MS0 predicts that a SrBaTe2(110) slab (P4/mmm, #123) (10.2 Å thin film) has a specific surface energy of 0.28 J/m2.

hybrid DFT (HSE06) gives a ZnNiCoGe(110) slab (F-43m, #216) (6.0 Å thin film) (remark: doubtful: it includes the strain energy of another functional's geometry) a specific surface energy of 1.24 J/m2.